NaAsF6 (sodium hexafluoroarsenate) [Fm-3m], (001) surface, thickness t = 4.0 Å by GGA-PBEsol -> surface energy γ 0.09 J m-2
Al5Cu4Ag (010) surface [Cm], thickness t = 4.1 Å by PET-OMat-S (machine-learned potential) -> surface energy γ 1.10 J m-2
Ti3MoSi2C6 [C2], (100) surface, 4.8 Å film by r²SCAN+D3(BJ) (remark: doubtful: it includes the strain energy of another functional's geometry) -> surface energy γ 1.87 J m-2
chalcopyrite AgInS2 [I-42d], (110) surface, 4.2 Å film by PET-OMat-S (machine-learned potential) -> surface energy γ 0.28 J m-2
delta-titanium mononitride (001) surface, thickness t = 14.7 Å by GGA-PBE (remark: doubtful: it includes the strain energy of another functional's geometry) -> surface energy γ 1.17 J m-2
LiCaGaAs2 [P3m1], (11-20) surface, 6.2 Å film by DFT-LDA (remark: doubtful: it includes the strain energy of another functional's geometry) -> surface energy γ 0.83 J m-2
B1 sodium iodide (110) surface, thickness t = 11.3 Å by TPSS (remark: doubtful: it includes the strain energy of another functional's geometry) -> surface energy γ 0.19 J m-2
ZnSiSb2 (11-20) surface [R3m], thickness t = 8.5 Å by r²SCAN+SOC (remark: doubtful: it includes the strain energy of another functional's geometry) -> surface energy γ 0.49 J m-2
CaCd2P2 [P-3m1], (11-20) surface, 4.3 Å film by GGA-PBE (remark: doubtful: it includes the strain energy of another functional's geometry) -> surface energy γ 0.65 J m-2
Al4GeO8 [C2/m], (001) surface, 7.6 Å film by r²SCAN (remark: doubtful: it includes the strain energy of another functional's geometry) -> surface energy γ 1.61 J m-2
stishovite (silicon dioxide) [P42/mnm], (100) surface, thickness t = 10.6 Å by SevenNet-l3i5 (machine-learned potential) -> surface energy γ 1.03 J m-2; vs observed: SiO2 (amorphous, fused silica): mean surface energy 0.3 J/m² (approximate, solid-vapour)
L12 Cu3Al (111) surface [Pm-3m], thickness t = 4.3 Å by GGA-PBE -> surface energy γ 1.23 J m-2
MoN (molybdenum mononitride) [P63/mmc], (11-20) surface, thickness t = 5.7 Å by PET-OMat-S (machine-learned potential) -> surface energy γ 1.92 J m-2
NiCuTe2 (10-10) surface [P-3m1], thickness t = 3.6 Å by PET-OMat-S (machine-learned potential) -> surface energy γ 0.40 J m-2
ZrTiO4 (zirconium titanate) [P21212], (010) surface, thickness t = 10.3 Å by WC (remark: doubtful: it includes the strain energy of another functional's geometry) -> surface energy γ 1.14 J m-2
Sn2Mg2As3 (11-20) surface [R3m], thickness t = 4.1 Å by GGA-PBEsol (remark: doubtful: it includes the strain energy of another functional's geometry) -> surface energy γ 0.53 J m-2
hexagonal CsMgCl3 [P63/mmc], (11-20) surface, 7.4 Å film by AM05 (remark: doubtful: it includes the strain energy of another functional's geometry) -> surface energy γ 0.14 J m-2
L11 CuNi (10-10) surface [R-3m], thickness t = 4.9 Å by SevenNet-0 (machine-learned potential) -> surface energy γ 1.69 J m-2
In3Ag5 (11-20) surface [P-3m1], thickness t = 7.8 Å by DFT-LDA (remark: doubtful: it includes the strain energy of another functional's geometry) -> surface energy γ 0.88 J m-2
Ga2AlN3 (100) surface [Imm2], thickness t = 6.3 Å by GGA-PBE (remark: doubtful: it includes the strain energy of another functional's geometry) -> surface energy γ 2.03 J m-2
LiLaTiO4 [P4/nmm], (100) surface, 5.6 Å film by r²SCAN -> surface energy γ 1.12 J m-2
CoFe4 (001) surface [I4/mmm], thickness t = 21.4 Å by LDA (VWN) (remark: doubtful: it includes the strain energy of another functional's geometry) -> surface energy γ 3.36 J m-2
NbTa2Ge6 (001) surface [C222], thickness t = 13.5 Å by PET-OMAD-S (machine-learned potential) -> surface energy γ 1.76 J m-2
FeSb2 [Pnnm], (001) surface, 7.8 Å film by WC (remark: doubtful: it includes the strain energy of another functional's geometry) -> surface energy γ 1.30 J m-2